First-principles data

r²SCAN+rVV10 run on single Pt atom adsorbed on Si(111) with a monolayer of H (one atop each top-layer Si atom) (remark: this method missed its lab check on barriers; it lies within the top layers, so is no ordinary adatom) finished: minimum activation energy for surface diffusion by hopping = 0.866 eV
binary-encounter-Bethe (BEB) theory on Hartree-Fock orbitals with an ωB97M-V threshold run on gaseous RuF2(OH), name: difluoro(hydroxo)ruthenium (remark: not checked against measurements; Hartree-Fock's electronic state may differ from DFT's) finished: total ionization cross section at an incident electron energy of 12 eV = 0.115 Å², total ionization cross section at an incident electron energy of 15 eV = 0.405 Å², total ionization cross section at an incident electron energy of 20 eV = 1.54 Å², total ionization cross section at an incident electron energy of 30 eV = 4.01 Å², total ionization cross section at an incident electron energy of 50 eV = 6.50 Å², total ionization cross section at an incident electron energy of 70 eV = 7.49 Å²
PBEsol run on Ga/F co-substituted polar orthorhombic Hf0.5Zr0.5O2, Ga at 6.25% of the cation sublattice and F at 3.12% of the anion sublattice, mechanically free, single Hf15Zr15Ga2O62F2 SQS, monodomain, long axis as 1, polarization as 3, sign of P taken from the fluorite reference (remark: not checked against measurements) finished: e33 = -1.50 C/m2, e31 = -2.02 C/m2, e32 = -1.63 C/m2, e15 = -0.45 C/m2, e24 = 0.75 C/m2
HSE06 run on Pca21-phase HfO2 with yttrium on 6.25% of its cation sites, 1.56% of its O sites vacant to compensate and a further 3.12% vacant without compensation, mechanically free, single Hf30Y2O61 SQS, monodomain, long axis as 1, polarization as 3, sign of P taken from the fluorite reference (remark: not checked against measurements; an electronic state is unsure) finished: elastic constant C44 = 93 GPa, elastic constant C55 = 80 GPa, elastic constant C66 = 120 GPa
PBEsol run on Mo solute at the Σ5(310)[001] STGB in fcc Rh, A = 0.91 nm² per solute (remark: the same calculation in r2SCAN missed its lab check) finished: segregation energy at the most stable site, relative to a substitutional site in bulk Rh (negative = favorable segregation) = -0.20 eV
r²SCAN on r²SCAN+rVV10 geometries run on hydroxylated monoclinic HfO2(-111), with 2.3 terminal OH and 2.3 bridging OH per nm², C atom (bonded to O and Ru; one of 3 alike) of intact adsorbed tricarbonyl(1,3-cyclohexadiene)ruthenium, coverage 0.76 per nm² finished: ground-state QTAIM charge of C = 1.00 e, range of initial-state C 1s core-level shifts among like atoms (max − min) = 0.26 eV
r²SCAN with HSE06 band edges run on cuprite Cu2O, point defect Ti_i, chemical potentials referenced to the elemental phases (remark: a lower state may be missing; not checked against measurements) finished: energy of defect formation with the Fermi level at the gap centre = 0.47 eV, ground-state defect charge for E_F − E_V = E_g/2 = 2 e
HSE06-D3(BJ)//r²SCAN+rVV10 with a ωB97M-V cluster correction run on non-crystalline Si3N4 with surface concentrations [NH2] = 4.3 nm⁻² and [NH] = 4.3 nm⁻², etch step (*N)2SiF2 + HF(g) → (*N)SiF3 + *NH (HF breaking the Si-N back bond; once the site has reacted with 1 HF), fourfold-coordinated Si, initially 1.59/1.61 Å from its F neighbors and 1.73/1.75 Å from its N neighbors, 1.73 Å bond dissociates, 1.16 nm² simulation cell (remark: not checked against measurements; its edge-sharing tetrahedra may be unusually reactive; one patch of a glass that a learned potential made; one site of one small amorphous model; the surface is metastable, as it has a lower form) finished: E_rxn (product minus isolated reactants) = -0.14 eV